DFT results

Q: What does DD-r2SCANH with spin-orbit coupling give for Sr3V2O8 [R-3m]?
A: The minimum direct energy gap less the fundamental gap with the dielectric-dependent hybrid DD-r²SCANH is 0.20 eV.

Q: What does r2SCAN give for CaIn [Pm-3m, No. 221]?
A: The mass density is 4.55 g/cc, the ΔE vs. competing phases is 7 meV atom⁻¹, the cohesive energy Ec is 2.82 eV per atom and the density of states at the Fermi level is 0.43 per eV per atom.

Q: What does r2SCAN give for Co2AlGe [Fm-3m, No. 225]?
A: The magnetic moment is 0.34 μB per atom.

Task: estimate the r2SCAN+rVV10 result for the YRhO3(101) surface [Pnma, No. 62] (remark: may be polar).
Answer: surface energy γ 2.26 J m⁻²

Task: estimate the r2SCANh result for La12Bi3NbO28 [C2/m, No. 12].
Answer: formation enthalpy -3.10 eV per atom

Task: estimate the r2SCAN result for Mg2Ni3Si [R-3m, No. 166].
Answer: equilibrium crystal shape (ECS) elongation 1.02, flatness of the crystal's equilibrium form 1, dominant facet family's share of the equilibrium crystal shape (ECS) area 28 %, weighted surface energy of the Wulff shape 1.91 J m⁻², E_form (5 nm NP) -0.254 eV per atom and sphericity of the equilibrium crystal shape 0.98

Q: What does HSE06 give for Y2HgO4 [C2/m]?
A: The calculated Eg^dir is 3.82 eV and the bandgap calculated with spin–orbit coupling (SOC) is 3.73 eV.

Task: estimate the r2SCAN result for S_i in Ti2SiC MAX phase.
Answer: ΔV_rel(S_i) 11.5 Å^3 and change in the cell's net magnetic moment due to a single sulfur interstitial 0.00 μB

Q: What does HSE06 give for Mg3BeS4 [I-42m]?
A: The calculated Eg^dir is 4.52 eV.

Task: estimate the r2SCAN result for the (001) surface of La9Sb5O5 [P4/n] (remark: on (001), next to La).
Answer: r²SCAN barrier height ΔE‡ for dissociating adsorbed H2 0.67 eV, Ea(H2(g) dissociative adsorption, r2SCAN) 0.589 eV, E_ads(dissociated H2, adjacent fragments, r2SCAN) -0.51 eV and DFT-r2SCAN transition-state energy for bond cleavage in H2 0.59 eV

Q: What does r2SCAN+rVV10 give for Sc5SbSe4 [Immm, No. 71]?
A: The modulus of rigidity (G) is 46 GPa and the Young's modulus of elasticity is 117 GPa.

Task: estimate the PBEsol result for the (110) surface of Ta3W2 [I4/mmm].
Answer: surface energy γ 3.00 J m⁻²

Task: estimate the r2SCAN+rVV10 result for Va_Se^{0} in CaHf4Se8 [R-3m, No. 166].
Answer: total magnetic moment change ΔM upon vacancy formation 0.00 μB

Q: What does r2SCAN give for the orthorhombic SRO(210) surface?
A: The surface energy γ is 1.46 J m⁻².

Q: What does r2SCAN give for BaCu2O2 [I41/amd, No. 141]?
A: The {001} Wulff area fraction is 1.8 %.

Task: estimate the r2SCAN+rVV10 result for the Al2(CN2)3(10-11) surface [R-3c, No. 167].
Answer: surface energy γ 0.85 J m⁻²

Task: estimate the a learned potential, on slabs that it relaxed and DFT didn't result for Ga2Si2O7 [C2/c].
Answer: average surface energy of the equilibrium crystal shape from slabs relaxed with a machine-learned potential rather than DFT 1.09 J m⁻², area fraction of the dominant facet family in the Wulff shape (MLIP-relaxed slabs, no DFT relaxation) 61 %, Wulff shape flatness (MLIP-relaxed slabs, no DFT relaxation) 1.36, elongation of the equilibrium crystal shape from slabs relaxed with a machine-learned potential rather than DFT 1.19 and equilibrium morphology sphericity (slabs optimised by ML potential, not by DFT) 0.844

Q: What does r2SCAN give for a neutral N vacancy in Ca2PtN2 [I4/mmm] (N-rich)?
A: The formation energy E_f is 1.53 eV.

Q: What does r2SCAN give for the PZT 75/25(100) surface [Pm, No. 6] (remark: may be polar)?
A: The surface energy γ is 1.06 J m⁻².

Task: estimate the r2SCAN result for tantalum trisulfide [C2/m, No. 12].
Answer: modulus of rigidity (G) 17 GPa and Young's modulus of elasticity 42 GPa
When TaS3 (orthorhombic, C2221) is measured, the Young's modulus is 350 GPa (298 K, along chain axis, vibrating reed).

Task: estimate the r2SCAN, against HSE06's band edges result for Mn_Si in ordered Ge0.75Si0.25 [P-4m2, No. 115].
Answer: acceptor ionisation energy (EA − EV) 0.34 eV and depth of the deepest CTL from the closest band edge 0.34 eV

Q: What does HSE06 give for AgCd2GaTe4 [I-4, No. 82]?
A: The calculated electronic band gap is 1.24 eV.

Task: estimate the r2SCAN result for ordered TbSe0.5S0.5 [R3m, No. 160].
Answer: volume 22.8 Å3/atom

Q: What does r2SCAN give for Fe3Pd4 [I4/mmm, No. 139]?
A: The mass density is 10.14 g/cc, the ΔE vs. competing phases is 7 meV atom⁻¹, the cohesive energy Ec is 4.48 eV per atom and the density of states at the Fermi level is 0.61 per eV per atom.

Q: What does the study of doping limits (r2SCAN, against HSE06's band edges) give for YGaN2 [Pna21, No. 33]?
A: The n-type Fermi-level pinning position below the conduction band edge is 0.04 eV and the VBM-referenced Fermi energy at the hole-doping limit is 0.85 eV.

Q: What does r2SCANh give for Mg16Sn8Ge8P31N [P1, No. 1]?
A: The formation enthalpy is -0.40 eV per atom.

Task: estimate the r2SCAN result for K3In2Te4 [P-1, No. 2].
Answer: bulk modulus K 9 GPa

Q: What does r2SCANh give for CuGaSeS [I212121, No. 24]?
A: The calculated Eg^dir is 1.66 eV, the bandgap calculated with spin–orbit coupling (SOC) is 1.64 eV, the mass density is 5.04 g/cc and the ΔE vs. competing phases is 8 meV atom⁻¹.
Measurements on CuGaSeS (I-42d) find an optical gap of 1.92 eV (absorption).

Task: estimate the r2SCAN result for the (101) surface of Ho2NiIn [Cmcm] (no spin).
Answer: WF 3.53 eV

Task: estimate the r2SCAN result for the WPd4(0001) surface [R-3m, No. 166].
Answer: WF 5.38 eV

Q: What does r2SCAN give for the (210) surface of CdZn31O16Se16 [C2]?
A: The surface energy γ is 0.55 J m⁻².

Q: What does r2SCAN give for the (10-10) surface of Hf3Cu4Ge2 [P-62m]?
A: The surface energy γ is 2.12 J m⁻².